Calculated properties

1. the aqueous cleavage of the Si-O bond of Si(OSiH3)2(OH)-OH (a cluster model of SiO2) by HF with HCl, 3 further explicit waters, etchant at 1 mol/L, its parts already together, associative path: ωB97M-V/C-PCM//B3LYP-D4 (remark: this method missed its lab check) ΔG‡(25 °C, largest rise from reactants or any earlier minimum) 61.1 kJ/mol, log10 of the pseudo-first-order Eyring rate constant per bond in s⁻¹ at 25 °C and 1 mol/L preassociated etchant 2.1
2. α-Ga$_2$O$_3$ (R-3c) containing 1.3×10²¹ cm⁻³ substitutional Zr on Ga sites (3.12% site fraction), periodic dopants in charge state q = 0, undoped lattice parameters from r2SCAN, w/o SOC: TASK on r2SCAN geometries (remark: not checked against measurements) E$_F$ relative to the CB edge (undoped host, equal number of excess electrons, jellium countercharge) 1.214 eV
3. C$_2$H$_6$ adsorbed on the (10$\bar{1}$1) facet of Ni$_2$Al$_3$ with Al as the terminating layer: detailed balance with unit sticking on r2SCAN+rVV10//rev-vdW-DF2 (remark: the same calculation in rev-vdW-DF2 missed its lab check on binding energies) log10 of the thermal desorption rate constant k$_{des}$ in s⁻¹ at 200 °C 11.6, log10 of the thermal desorption rate constant k$_{des}$ in s⁻¹ at 300 °C 11.8, log10 of the thermal desorption rate constant k$_{des}$ in s⁻¹ at 400 °C 11.9
4. monoclinic HfO$_2$ (P2$_1$/c), La-Zr pair (LaHf–ZrHf), charge +1, spin 1, about C1 symmetry, nucleus: O with 2 Hf at 2.05 to 2.11 Å, 1 O at 2.10 Å and 1 La at 2.34 Å, 3.36 Å from the atom with the most spin: PBEsol on HSE06 geometries a$_{iso}$(¹⁷O) -17.6 MHz, ¹⁷O dipolar hyperfine coupling T (A∥ = a$_{iso}$ + 2T) -33.6 MHz, nuclear quadrupole coupling constant of ¹⁷O -6.30 MHz, Voronoi atomic spin population ρ 0.418 electrons
5. β-Si3N4(0001) with 6.0 NH2 and 6.0 NH per nm², C atom (in a molecule with no bond to the surface; bonded to O and 2 C; one of 2 alike) of intact adsorbed 2,2,6,6-tetramethyl-3,5-heptanedione (enol), coverage 0.67 per nm²: r2SCAN ΔSCF on r2SCAN+rVV10 geometries (remark: its lab check passed, but had no case like this; less sure, as electrons probably drifted into a level that the hole pulls down) C 1s binding energy (referenced to the vacuum level of the adsorbate-free surface, calibrated to one measured line) 291.61 eV
6. free-standing GeO$_2$(001) thin film (rutile, P42/mnm, 10 cation layers), 2×2 slab, coverage of 4 H$_2$O per 78 Å² on each face: one-shot HSE06 on r2SCAN+rVV10 orbitals and geometries (remark: not checked against measurements; sensitive to the arrangement of H) ionisation energy change ΔIE from the bare film (bulk band-edge reference, two-face average) -0.74 eV
7. amorphous ternary oxide containing indium and zinc in a mole ratio of 2 to 1, In atom (bonded to 5 O at 2.07 to 2.30 Å), defect-free, melt-quenched sample 4: r2SCAN with semicore states (remark: such values missed their lab check, which had only other elements; a learned potential made the glass) ¹¹⁵In quadrupolar coupling constant C_Q 120 MHz
8. alpha-Al2O3 (R-3c), N on O's site next to Si on Al's site, charge +1, C1 symmetry: HSE06 at r2SCAN's lattice interatomic distance d_Si–O from the defect Si, averaged over 3 adjacent O atoms 1.790 Å, length of the defect's N-Si bond 1.795 Å